Simulation summary

compound & case & theory & remark & result \\
\hline
otherwise clean Si(001)-(2×1) with one subsurface P atom directly below the reaction site & reaction Cl* + H* → HCl(g) (recombinative desorption) at the two atoms of one dimer (Si-Cl and Si-H), in-plane supercell area 2.36 nm² & rev-vdW-DF2//r2SCAN+rVV10 & not checked against measurements & E$_{rxn}$ to fully separated products 2.66 eV \\
decomposition of surface-bound SiHF to surface-bound SiH and fluorine adatom on Rh(111) & - & r2SCAN+rVV10//rev-vdW-DF2 & not checked against measurements; the slab's lower magnetic state isn't used & surface reaction energy ΔE, each adsorbate in its own cell 0.87 eV \\